reaction Ir(C2H4)2Cp(g) + 3/2 Al(CH3)2Cl(g) → IrAl(s) + 1/2 AlCl3(g) + CpH(g) + 2 C2H4(g) + 3/2 C2H2(g) + 5/2 H2(g) by optB88-vdW//rev-vdW-DF2 (remark: this method missed its lab check, putting depositions too far uphill) => ZPE-uncorrected reaction energy (electronic energies only) 3.06 eV, ΔG at 200 °C with each gas at 1 bar -0.54 eV, ΔG at 300 °C with each gas at 1 bar -1.16 eV, ΔG at 400 °C with each gas at 1 bar -1.78 eV
clean m-HfO2(-111) surface with an adsorbed In_3 cluster, lowest heaped or upright form by r²SCAN+rVV10 (remark: the heaped form may be barely stable, or a saddle) => shortest In-In distance in the cluster 2.92 Å, distance to the nearest surface O atom 2.14 Å, Bader net charge on the supported cluster (positive = electron-deficient) 0.32 e, total Hirshfeld spin moment of the cluster 0.7 μB, cluster–substrate binding energy excluding the relaxation of the detached cluster (positive = bound) 2.04 eV